Q: What does HSE06+SOC give for electrons in monoclinic TiGe2O6 (C2/c)?
A: The S at carrier concentration 1e+18 cm⁻³ and T = 900 K is -805 μV K⁻¹, the S at carrier concentration 1e+19 cm⁻³ and T = 900 K is -607 μV K⁻¹, the S at carrier concentration 1e+20 cm⁻³ and T = 900 K is -409 μV K⁻¹ and the S at carrier concentration 1e+21 cm⁻³ and T = 900 K is -218 μV K⁻¹.

Q: What does HSE06+SOC give for holes in orthorhombic La2ScSbO7 (Imma)?
A: The S at carrier concentration 1e+18 cm⁻³ and T = 900 K is 750 μV K⁻¹, the S at carrier concentration 1e+19 cm⁻³ and T = 900 K is 552 μV K⁻¹, the S at carrier concentration 1e+20 cm⁻³ and T = 900 K is 356 μV K⁻¹ and the S at carrier concentration 1e+21 cm⁻³ and T = 900 K is 172 μV K⁻¹.